[r²SCAN] NaLi2AgSr2S4 (Cm): average bond length from Li to its 4 closest atoms = 2.630 angstrom, average bond length from Ag to its 4 closest atoms = 2.610 angstrom
[GGA-PBEsol] NaLiZnGeSe4 (Pc): average bond length from Li to its 4 closest atoms = 2.607 angstrom, average bond length from Na to its 4 closest atoms = 2.796 angstrom
[r²SCAN] Na3LiSr2Se4 (Cm): average bond length from Li to its 4 closest atoms = 2.800 angstrom, average bond length from Na to its 4 closest atoms = 2.858 angstrom